DFT results

Sn4S5Se3 [Cm], ordered, space group Cm, 50% unlike pairs by LDA => volume 23.3 A^3/atom